DFT-PBEsol gives Mg3Y3Rh2Zn [P31m] a near-Fermi-level density of states (DOS, window half-width ≈ 0.4 eV) of 0.645 states/eV per atom.
DFT-PBEsol gives a Ni_Ir center (site 3 of 3) in Ca2Ir5B4 [Fmmm] (1 in 15) a near-Fermi-level density of states (DOS, window half-width ≈ 0.4 eV) of 0.290 states/eV per atom.
DFT (r2SCAN) predicts that a Ni_Fe center (next to 4 Fe and 4 Ge) in D03 Fe3Ge (1 in 24) has a near-Fermi-level density of states (DOS, window half-width ≈ 0.4 eV) of 0.702 states/eV per atom, a spin polarisation in the vicinity of the Fermi level of -46.25 %, a net μ_spin per cell of 56.26 μ_B and a largest local magnetic moment (spin contribution) of 2.765 μ_B.
r2SCAN-L predicts that Ti3Nb2Al2C3 [R-3m] has a near-Fermi-level density of states (DOS, window half-width ≈ 0.4 eV) of 0.362 states/eV per atom.
HISS gives a F_N center (site 3 of 3) in Ti5NbC3N3 [P3m1] (1 in 12) a near-Fermi-level density of states (DOS, window half-width ≈ 0.4 eV) of 0.251 states/eV per atom.
DFT-PBEsol gives AcMnOTe2 [C2/m] (remark: not the ground state) a near-Fermi-level density of states (DOS, window half-width ≈ 0.4 eV) of 0.352 states/eV per atom, a spin polarisation in the vicinity of the Fermi level of 33.38 % and a largest local magnetic moment (spin contribution) of 3.693 μ_B.
DFT-PBEsol gives TaNbAl2F10 [C2/m] (remark: doubtful: it relaxed to a cell whose proportions differ from the given one's by over 8%) a near-Fermi-level density of states (DOS, window half-width ≈ 0.4 eV) of 0.897 states/eV per atom and a NbAlF5–TaAlF5 mixing energy (Immm endmembers as reference) of 11.58 meV per atom.
r2SCAN+SOC gives Ti2WRu [P4/mmm] a near-Fermi-level density of states (DOS, window half-width ≈ 0.4 eV) of 0.799 states/eV per atom.
DFT-PBEsol gives a N_i[0] center in Au2AgZn [P4/mmm] (32-atom cell) a near-Fermi-level density of states (DOS, window half-width ≈ 0.4 eV) of 0.241 states/eV per atom.
HSEsol gives SrCaGaSi [Amm2] a near-Fermi-level density of states (DOS, window half-width ≈ 0.4 eV) of 0.281 states/eV per atom.
hybrid DFT (HSE06) gives a Si_Ge center (site 2 of 3) in LaYRh2Ge4 [C2/m] (1 in 16) a near-Fermi-level density of states (DOS, window half-width ≈ 0.4 eV) of 0.300 states/eV per atom.
rVV10 gives a Vac_Sn[0] center (next to 6 Se) in ZrSn2SSe5 [Cm] (27-atom cell) (remark: doubtful: the cell, or its vacuum, may be too small for this result) a near-Fermi-level density of states (DOS, window half-width ≈ 0.4 eV) of 0.312 states/eV per atom.
DFT (LDA) gives a Sn_Si center in NiSiP2 [P3m1] (25% Sn) a near-Fermi-level density of states (DOS, window half-width ≈ 0.4 eV) of 0.362 states/eV per atom.
DFT-PBEsol predicts that a W_Cr center in CrPtPdNi [F222] (1 in 8) has a near-Fermi-level density of states (DOS, window half-width ≈ 0.4 eV) of 1.017 states/eV per atom, a spin polarisation in the vicinity of the Fermi level of 9.37 %, a net μ_spin per cell of 1.445 μ_B and a largest local magnetic moment (spin contribution) of 2.500 μ_B.
HISS gives Au substituting for Pt (13-fold site) in Mg5Pt6Al [Immm] (1 in 12) a near-Fermi-level density of states (DOS, window half-width ≈ 0.4 eV) of 0.162 states/eV per atom.
HSE12 predicts that a Nb_Y center in AlB2-type YB2 [P6/mmm] (1 in 18) has a near-Fermi-level density of states (DOS, window half-width ≈ 0.4 eV) of 0.212 states/eV per atom.